Simulation summary

## VRuNb2O8 in Immm
GGA-PBEsol results
remark: doubtful
longest distance from Ru to its first shell of neighbours: 2.033 Å

## RuCu3Al8 in C222
LDA results
longest distance from Ru to its first shell of neighbours: 2.539 Å

## RuW₂NbO₈ in #65, at 9 GPa
GGA-PBEsol results
longest distance from Ru to its first shell of neighbours: 2.025 Å
change in volume: -2.922 %

## RuOS in #31, -0.8% biaxial strain parallel to (001)
GGA-PBEsol results
longest distance from Ru to its first shell of neighbours: 2.270 Å
strain normal to the (001) plane: 0.729 %

## Ru2CuAl6 in C2/m, at 5 GPa
GGA-PBE results
longest distance from Ru to its first shell of neighbours: 3.191 Å
change in volume: -3.272 %

## Ru₂GeSi in #4, +0.8% strain applied along the [001] axis
GGA-PBEsol results
longest distance from Ru to its first shell of neighbours: 2.950 Å
mean transverse strain: -0.287 %

## Ru₂Si in #62, -1% biaxial strain parallel to (100)
r²SCAN results
longest distance from Ru to its first shell of neighbours: 2.880 Å
strain normal to the (100) plane: 1.097 %

## Ru2PAs in Pmc21
GGA-PBE results
longest distance from Ru to its first shell of neighbours: 2.580 Å

## W₃MoRu₂ in #38, at 4 GPa
GGA-PBEsol results
longest distance from Ru to its first shell of neighbours: 2.826 Å
change in volume: -1.257 %

## Ru₂Br₃I₃ in #38, +2.4% biaxial strain parallel to (100)
PBE+D3(BJ) results
longest distance from Ru to its first shell of neighbours: 2.975 Å
strain normal to the (100) plane: -0.500 %

## Ru₃Pt in #44, +1.5% biaxial strain parallel to (001)
r²SCAN results
longest distance from Ru to its first shell of neighbours: 2.770 Å
strain normal to the (001) plane: -1.059 %

## RuNbO₄ in #65
LDA results
longest distance from Ru to its first shell of neighbours: 1.987 Å

## RuNiGe₂ in #4, at 4 GPa
GGA-PBE results
longest distance from Ru to its first shell of neighbours: 3.017 Å
change in volume: -2.378 %

## RuNiSi₂ in #4, -2% strain applied along the [001] axis
GGA-PBEsol results
longest distance from Ru to its first shell of neighbours: 2.902 Å
mean transverse strain: 0.660 %

## Na4RuPtSb4 in C2/m, +2.25% uniaxial strain along [010], other dimensions held
r²SCAN results
remark: doubtful
longest distance from Ru to its first shell of neighbours: 3.055 Å

## SRO (SrRuO₃) in #74, +1.5% biaxial strain parallel to (001)
GGA-PBE results
longest distance from Ru to its first shell of neighbours: 2.031 Å
strain normal to the (001) plane: -1.272 %